Computed values

ZrNbB₄ in Pmmm, no. 47, 1 + 1 superlattice | r²SCAN | N(E) within ~0.4 eV of E_F: 0.249 states/eV per atom | orientationally averaged unscreened plasma frequency: 6.447 eV | ⟨ρλ⟩ (orientational average): 9.993 10⁻¹⁶ Ω m²
La3As2 in C2/m | r²SCAN+D3(BJ)-ATM | N(E) within ~0.4 eV of E_F: 0.773 states/eV per atom
LiS₈ in C2/m, no. 12 | HSE06+D3(BJ) | N(E) within ~0.4 eV of E_F: 0.200 states/eV per atom
ordered SnS₀.₅Se₁.₅ in P3̄m1, no. 164, on the lattice of Pt2SSe3 | rVV10 | N(E) within ~0.4 eV of E_F: 0.244 states/eV per atom
AlB6N4P3 in R3m, -1.5% biaxial strain in the (0001) plane | SCAN+rVV10 | N(E) within ~0.4 eV of E_F: 0.039 states/eV per atom
TaV₃WRu in Imm2, no. 44 | r²SCAN | N(E) within ~0.4 eV of E_F: 0.665 states/eV per atom | Γ-point frequency of the computational cell's topmost phonon branch: 316.0 cm⁻¹ | enthalpy of mixing ΔH_mix from the P4/mmm end members Ta₄WRu and V₄WRu: 37.45 meV per atom
V₅Pt in P1̄, no. 2 | HSE12 | N(E) within ~0.4 eV of E_F: 0.451 states/eV per atom
HfZr₂In₉ in Fmmm, no. 69 | PBEsol | N(E) within ~0.4 eV of E_F: 0.378 states/eV per atom | G_H: 55.39 GPa | isotropic Young's modulus in the Voigt–Reuss–Hill (VRH) scheme: 137.5 GPa | Γ-point frequency of the computational cell's topmost phonon branch: 196.0 cm⁻¹ | enthalpy of mixing ΔH_mix from the I4/mmm end members ZrIn₃ and HfIn₃: -0.382 meV per atom | Poisson's ratio (Hill): 0.241